First-principles data

According to r2SCAN, an In atom (bonded to 5 O and 1 H; to 5 O without the defect; 2.44 Å from the defect) at an O vacancy with one H 2.7 Å away (charge -1; as H on metal; the missing O was bonded to 4 In; the metals nearest to the vacant site are In at 1.9 Å, In at 2.3 Å, In at 2.6 Å, In at 2.7 Å and In at 2.8 Å) in In-Ga-Zn oxide (amorphous, 3:1:1 metal atomic ratio) (remark: such values missed their lab check, which had only other elements; a learned potential made the glass; it may ionize in a larger cell; metals trap two of the electrons, and in HSE06 such forms are almost never as stable as charge +1) has a ¹¹⁵In quadrupolar coupling constant C_Q of -181 MHz and a ηQ of 0.63. At the r²SCAN+rVV10//rev-vdW-DF2 level, CH3NC(CH3)O adsorbed on the Co (0001) facet (remark: the same calculation in rev-vdW-DF2 missed its lab check) shows a formation energy (gas-phase reference states: CH4, NH3, H2O, H2) of 2.39 eV. At the r2SCAN level, an O atom (bonded to 2 In and 1 Ga; 3.99 Å from the defect) at interstitial H (charge +1; as a hydroxyl; nearest metals In at 2.4 Å, Ga at 2.4 Å, Ga at 2.5 Å, In at 2.6 Å and In at 3.8 Å) in amorphous In-Ga mixed oxide with a molar In-to-Ga ratio of 1:1 (remark: such values missed their lab check; a learned potential made the glass) shows a ¹⁷O quadrupole coupling C_Q (eQV_zz/h) of 6.28 MHz and a ηQ of 0.37. At the RPBE//rev-vdW-DF2 level, the reaction Hf(MeCp)(NH2)* → Hf(MeCp)* + NH2* on Hf/N-terminated HfN(100) (remark: this method puts whole depositions too far uphill) shows an energy change of the surface reaction, each species adsorbed on its own of 0.87 eV. At the ωB97M-V/C-PCM//B3LYP-D4 level, the aqueous etch step in which HF2⁻ breaks the Si-O bond of the Ga-silicate cluster Si(OH)3-OGa(OH)2(H2O) (3 further explicit waters, etchant at 1 mol/L, a second alternative to the lowest path found, associative path) (remark: this method missed its lab check; the metal has fewer neighbors than in many solids, so may react far more easily than its film; the metal may hold too few waters; forms with a further bridge, which can be much lower, were left out) shows a ΔG‡(25 °C, largest rise from reactants or any earlier minimum) of 49.5 kJ/mol. According to PBEsol on r²SCAN geometries, Ca migration by the vacancy mechanism in VN (space group P-6m2) (on V's site, paired with a vacancy of V) (remark: the same calculation in r2SCAN missed its lab check; a structure wasn't relaxed in its final electronic state) has a Q at fixed vacancy concentration of 1.88 eV. According to DD-RSH-CAM, the Ag_Hf defect in ordered Hf0.5Zr0.5O2 (space group Cmmm) has a ZPL of the conduction-band-to-defect transition (initial charge state -2) of 3.42 eV, a Franck–Condon shift for electron capture at charge -2 of 1.28 eV, a ⟨ħω⟩ (e⁻ capture, initial q = -2) of 72 meV, a lower limit on the Huang–Rhys factor for electron capture by a center of charge -2 of 17.7, a classical barrier for nonradiative electron capture in the -2 charge state of 0.90 eV and a PL band maximum ħω_max for radiative capture of a CBM electron in charge state -2 of 2.14 eV. According to PBEsol, S on As's site next to a vacancy of As in zinc-blende GaAs (space group F-43m) (in the lowest form on its migration path) (remark: a rival form or path lies close; the same calculation in r2SCAN missed its lab check) has a relaxation volume of the defect with charge -2, electron chemical potential at the VBM of -15.6 Å³ and a relaxation volume in charge state -2 with the Fermi level at the conduction band minimum of -49.8 Å³.